* α-AlF3(01-12) at its sixfold-coordinated site, reaction Al* + 3 F* + 3 C2H6(g) → Al vacancy + Al(C2H5)3(g) + 3 HF(g) at a top Al atom (originally bonded to 6 F), 1.92 nm² cell: r²SCAN+rVV10 (remark: this method missed its lab check on which materials etch) overall reaction energy per removed atom 12.03 eV
* (10-10) LaCl3 surface, reaction La* + 3 Cl* + 2 HCOOH(g) → La vacancy + LaCl(HCOO)2(g) + 2 HCl(g) at a top La atom (originally bonded to 8 Cl), 1.96 nm² cell: rev-vdW-DF2//r²SCAN+rVV10 (remark: r2SCAN+rVV10 missed its lab check on which materials etch) overall reaction energy per removed atom 4.14 eV
* ScF3 bulk phase (space group Pm-3m), etch reaction ScF3(s) + 2 N2H4(g) → ScF3(N2H4)2(g): HSE06-D3(BJ)//r²SCAN+rVV10 (remark: only r2SCAN+rVV10 has a lab check's verdict) overall reaction energy per removed atom 1.09 eV
* CaF2 bulk phase (space group Fm-3m), etch reaction CaF2(s) + 2 CH3OH(g) → Ca(OCH3)2(g) + 2 HF(g): rev-vdW-DF2//r²SCAN+rVV10 (remark: only r2SCAN+rVV10 has a lab check's verdict) overall reaction energy per removed atom 5.42 eV
* ZrO2 bulk phase (space group P21/c), etch reaction ZrO2(s) + 4 Htfac(g) → Zr(tfac)4(g) + 2 H2O(g) (tfac = trifluoroacetylacetonate): rev-vdW-DF2//r²SCAN+rVV10 (remark: only r2SCAN+rVV10 has a lab check's verdict) overall reaction energy per removed atom -0.26 eV
* (001) CuCl2 surface, reaction Cu* + 2 Cl* + dmpe(g) → Cu vacancy + CuCl2(dmpe)(g) (dmpe = 1,2-bis(dimethylphosphino)ethane) at a top Cu atom (originally bonded to 4 Cl), 1.67 nm² cell: RPBE//r²SCAN+rVV10 (remark: not checked against measurements; a lower magnetic state may exist; its electronic state is in doubt) overall reaction energy per removed atom -0.22 eV
* β-ZrF4(100) with one added ZrF4 unit, reaction Zr* + 4 F* + 2 Si(CH3)3(OCH3)(g) → ZrF2(OCH3)2(g) + 2 SiF(CH3)3(g) at the added Zr atom (originally bonded to 6 F), 1.54 nm² cell: HSE06-D3(BJ)//r²SCAN+rVV10 (remark: r2SCAN+rVV10 missed its lab check on which materials etch) overall reaction energy per removed atom 1.35 eV
* Fe(110) with an adatom, reaction Fe* + 2 HCl(g) + PMe3(g) → FeCl2(PMe3)(g) + H2(g) at the added Fe atom (originally bonded to 4 Fe), 1.44 nm² cell: rev-vdW-DF2//r²SCAN+rVV10 (remark: not checked against measurements) overall reaction energy per removed atom -1.19 eV